DFT results

MgHgSi2P4 (space group I-4, #82), temperature: 900, carriers: holes, doping: 19 by r2SCAN meta-GGA => longitudinal modulus, as AMSET was given it 139 GPa
potassium molybdate (space group C2/m, #12) by strained cells' stresses (r²SCAN) => longitudinal modulus, as AMSET was given it 47 GPa
Sr2AuSb (space group Fm-3m, #225) by strained cells' stresses (r²SCAN+rVV10) => longitudinal modulus, as AMSET was given it 77 GPa
Cd3Se2S (space group Cc, #9) by strained cells' stresses (r²SCAN) => longitudinal modulus, as AMSET was given it 75 GPa
Hf2ZrN4 (space group C2/m), temperature: 600, bands: hse06, carriers: electrons, doping: 19 by strained cells' stresses (r²SCAN) => longitudinal modulus, as AMSET was given it 367 GPa
CaIn2P2 (space group P63/mmc, #194), temperature: 600, bands: hse06, carriers: holes, doping: 19 by strained cells' stresses (r²SCAN+rVV10) => longitudinal modulus, as AMSET was given it 116 GPa
Cu2CdSiSe2S2 (space group C2, #5), temperature: 600, carriers: holes, doping: 19 by r2SCAN meta-GGA => longitudinal modulus, as AMSET was given it 112 GPa
Ca4PBr5 (space group C2/m) by strained cells' stresses (r²SCAN) => longitudinal modulus, as AMSET was given it 43 GPa
La2GeCl2 (space group R-3m, #166), temperature: 900, bands: hse06, carriers: holes, doping: 19 by strained cells' stresses (r²SCAN+rVV10) => longitudinal modulus, as AMSET was given it 48 GPa
KAgSe (space group P4/nmm, #129) by strained cells' stresses (r²SCAN+rVV10) => longitudinal modulus, as AMSET was given it 54 GPa
Bi4SnTe7 (space group P-3m1, #164) by strained cells' stresses (r²SCAN+rVV10) => longitudinal modulus, as AMSET was given it 58 GPa
PbCu2O2 (space group C2/c, #15) by strained cells' stresses (r²SCAN+U) => longitudinal modulus, as AMSET was given it 83 GPa
SrIn2As2 (space group P2/m) by strained cells' stresses (r²SCAN) => longitudinal modulus, as AMSET was given it 88 GPa
zinc-blende GaAs (space group F-43m) by strained cells' stresses (r²SCAN+rVV10) => longitudinal modulus, as AMSET was given it 139 GPa
AlThSbO6 (space group P312) by strained cells' stresses (r²SCAN) => longitudinal modulus, as AMSET was given it 291 GPa
Cd4SiSe6 (space group Cc, #9) by strained cells' stresses (r²SCAN+rVV10) => longitudinal modulus, as AMSET was given it 64 GPa